crystal & symmetry & case & method & result \\
\hline
Sn2MgTe3 & P-3m1 & - & r2SCAN+rVV10 & shear modulus 27 GPa; Young's modulus 68 GPa \\
TiZr3Hf5 & P-62m & spin-orbit: if heavy & Eliashberg theory (on r2SCAN's linear response, with PBEsol's spin-orbit correction) & coherence length without defects in r2SCAN, with any correction for spin-orbit coupling 576 nm; product of λ and the phonons' mean square energy 113 meV² \\
BaGe3 & P63/mmc & - & DFT-r2SCAN & volume 26 Å³ per atom \\
Sr5Sb2O2 & Ima2 & - & DFT-HSE06 & complexity factor of the electrons in HSE06 2.3; electron mass in HSE06, in the lightest direction 0.26 mₑ; electron mass in HSE06, in the heaviest direction 1.75 mₑ; least vertical distance from the electrons' band to the next, near its edge, in HSE06 0.02 eV; assured complexity factor of the electrons in HSE06 2.3; assured density-of-states mass of the electrons in HSE06 0.67 mₑ \\